According to DFT-r2SCAN, MgRh₂Pt in Imma has a theoretical energy band gap of 0.00 eV.

According to r2SCAN+rVV10, NaNdSeS in R3m (remark: 4f levels left out) has a theoretical energy band gap of 2.20 eV.

According to DFT-HSE06, RbAg₂AsO₄ in I4̄2m has a theoretical energy band gap of 2.07 eV.

According to DFT-HSE06, Na2Y2NpS6 in C2/m has a theoretical energy band gap of 2.97 eV.

According to DFT-HSE06, SnGe₄Te₄Se in R3m has a theoretical energy band gap of 0.75 eV.

According to DFT-HSE06, KUH₂Cl₈ in P1̄ has a theoretical energy band gap of 3.75 eV.

At the DFT-HSE06 level, Eu₂SeI₂ in R3̄m shows a theoretical energy band gap of 1.76 eV.

At the DFT-HSE06 level, Sc₂VO₅ in C2 shows a theoretical energy band gap of 2.15 eV.

According to DFT-r2SCAN, SrCuMnSe₃ in P2₁/m has a theoretical energy band gap of 0.00 eV.

According to DFT-HSE06, SrCa₂Cu₂Si₂ in R3̄m has a theoretical energy band gap of 0.00 eV.

According to DFT-HSE06, Ag₅Hg₄P₈Cl₅ in C2/m has a theoretical energy band gap of 1.96 eV.

According to DFT-HSE06, RbNaUCl₆ in P3̄1c has a theoretical energy band gap of 3.33 eV.

At the r2SCAN+rVV10 level, C₁₄H₁₂ClNO₃ in P1̄ shows a theoretical energy band gap of 2.94 eV.

At the DFT-HSE06 level, NbCo₄Rh in F4̄3m shows a theoretical energy band gap of 0.00 eV.

According to r2SCAN+rVV10, Cs2CaAt2Cl2 in I4/mmm has a theoretical energy band gap of 4.23 eV.

At the r2SCAN+rVV10 level, C₅H₄CuO₄ in P4₁2₁2 shows a theoretical energy band gap of 1.71 eV.

At the DFT-HSE06 level, La5Ti5O17 in Pnnm shows a theoretical energy band gap of 0.00 eV.

At the DFT-HSE06 level, Tl2CrPaS4 in P2/m shows a theoretical energy band gap of 0.00 eV.

At the DFT-HSE06 level, Pu₃AsO₃ in R3̄ shows a theoretical energy band gap of 0.07 eV.

At the DFT-HSE06 level, Sr₆Al₇O₁₆F in I4̄2d shows a theoretical energy band gap of 5.26 eV.

At the DFT-HSE06 level, Tl₃Nd₂DyS₆ in C2/m (remark: 4f levels left out) shows a theoretical energy band gap of 2.18 eV.

According to DFT-HSE06, C₄H₆CdO₂S₄ in C2/c has a theoretical energy band gap of 3.36 eV.

According to DFT-HSE06, PuSnCl5 in P21/m has a theoretical energy band gap of 3.21 eV.

According to r2SCAN+rVV10, C₅H₄Br₂CuN in P2₁/c has a theoretical energy band gap of 1.68 eV.